First-principles data

When CoAl2 (space group I4/mmm) is calculated with SevenNet-0 (machine-learned potential), the compression modulus is 107 GPa. We ran PET-OMat-S (machine-learned potential) on Hf$_3$MoSi$_4$ (space group Pm, #6) and found that its compression modulus is 160 GPa. When W (tungsten) is calculated with LDA, the compression modulus is 337 GPa. As measured, it has a bulk modulus of 311 GPa (293 K). When HfNbAlC (space group P-6m2, #187) (P-6m2 ordering, 33% unlike pairs) is calculated with MACE-MPA-0 (machine-learned potential), the compression modulus is 150 GPa. We ran MACE-MPA-0 (machine-learned potential) on GdYO2 (space group R3m) and found that its compression modulus is 83 GPa. When Ru4PdNi3Si4 (space group Pm) is calculated with PET-OMat-S (machine-learned potential), the compression modulus is 211 GPa. We ran PET-OMat-S (machine-learned potential) on Al4HfZrC5 (space group R3m) and found that its compression modulus is 184 GPa. We ran PET-MAD-S 1.6 (machine-learned potential) on NbSiC2 (space group Pm) and found that its compression modulus is 199 GPa. We ran PET-OMAD-S (machine-learned potential) on ordered Na$_{0.5}$Li$_{0.5}$Ge (space group C2, #5) and found that its compression modulus is 32 GPa. When LuPtGa$_2$ (space group P4/mmm, #123) is calculated with PET-OMat-S (machine-learned potential), the compression modulus is 100 GPa. We ran PET-MAD-S 1.6 (machine-learned potential) on Au2In2SeS3 (space group C2) and found that its compression modulus is 23 GPa. We ran GGA-PBE on Ge$_5$HfN$_8$ (space group Pm, #6) and found that its compression modulus is 152 GPa. When ReTcO$_6$ (space group P4/mmm, #123) is calculated with optB88-vdW, the compression modulus is 230 GPa. We ran SevenNet-l3i5 (machine-learned potential) on Sc5InN6 (space group Cmmm) and found that its compression modulus is 197 GPa. We ran GGA-PBEsol on chalcopyrite cadmium tin arsenide (space group I-42d, #122) and found that its compression modulus is 55 GPa. We ran EAM (force field) on PtAu (space group P-6m2) (remark: doubtful: it relaxed to a cell whose proportions differ from the given one's by over 8%) and found that its compression modulus is 165 GPa. When La$_2$YTaO$_7$ (space group Cmmm, #65) is calculated with MACE-MPA-0 (machine-learned potential), the compression modulus is 140 GPa. We ran PET-OMAD-S (machine-learned potential) on InSc2AlN4 (space group P3m1) and found that its compression modulus is 148 GPa. When Ag (silver) is calculated with SevenNet-0 (machine-learned potential), the compression modulus is 91 GPa. Experimentally, it has a bulk modulus of 103.6 GPa. When cubic CsSnBr3 (space group Pm-3m) is calculated with GGA-PBEsol, the compression modulus is 23 GPa. When TiMoAl$_2$ (space group Amm2, #38) is calculated with EAM (force field), the compression modulus is 73 GPa. We ran PBE+U on Cu$_2$ScGaO$_4$ (space group P-3m1, #164) and found that its compression modulus is 135 GPa. When HfSiO$_4$ (hafnium silicate) (space group Cmmm, #65) is calculated with GGA-PBE, the compression modulus is 237 GPa. We ran LDA on Sr$_2$MgBiO$_6$ (space group Fm-3m, #225) and found that its compression modulus is 128 GPa.